Calculated properties

delafossite AgAlO<sub>2</sub> in R-3m, #166, substitutional lithium on the aluminum site, 1 in every 16 substituted | r2SCAN+rVV10 | substitution energy E<sub>sub</sub> 6.0 eV
Ba2ZnO3 in C2/c, Ge substituting for O (site 1 of 4), 1 in 12 | GAM (remark: doubtful: it includes the strain energy of another functional's geometry) | substitution energy E<sub>sub</sub> 5.4 eV